Q: What does PBEsol give for Pt4NiAu intermetallic in P4/mmm?
A: The DOS near E_F (about ±0.2 eV) is 1.267 states/eV per atom, the degree of spin polarisation around E_F is -9.47 %, the G_Hill is 67.77 GPa, the E_VRH is 186.6 GPa, the elastic modulus C11 is 384.3 GPa and the elastic modulus C12 is 174.6 GPa.

Task: estimate the SCAN result for AlB2-type NbB2 in P6/mmm.
Answer: cell volume per atom 9.2 Å³/atom

Task: estimate the PET-OMat-S (machine-learned potential) result for Mg3Y3CuSi2 (magnesium yttrium copper silicide) in P-62m.
Answer: G_Hill 49.49 GPa, E_VRH 120.0 GPa, elastic modulus C11 128.6 GPa, elastic modulus C12 26.44 GPa, elastic modulus C13 51.66 GPa and elastic modulus C33 108.2 GPa

Q: What does HSE12 give for Ti2AlAg intermetallic in P4/mmm?
A: The elastic modulus C11 is 154.0 GPa, the elastic modulus C12 is 114.2 GPa, the elastic modulus C13 is 92.39 GPa, the elastic modulus C33 is 206.6 GPa and the elastic modulus C44 is 84.21 GPa.

Task: estimate the PET-OMat-S (machine-learned potential) result for La2NiZn intermetallic in Amm2 (at 3 GPa).
Answer: wavenumber of the lowest-lying optical phonon at the Brillouin zone centre (negative if imaginary) 63.16 cm-1

Task: estimate the rev-vdW-DF2 result for hexagonal perovskite BaNiO3 (+3% biaxial strain in the (0001) plane).
Answer: computed lowest direct bandgap 1.310 eV

Task: estimate the HISS result for ZrMo2O8 (zirconium molybdenum oxide) in C2/c (-1% uniaxial strain along [100]).
Answer: computed lowest direct bandgap 5.143 eV

Task: estimate the HSE06 result for WInO4 (tungsten indium oxide) in Cmmm (+2% biaxial strain in the (001) plane) (remark: without LO-TO splitting).
Answer: ω_max(Γ) 798 cm-1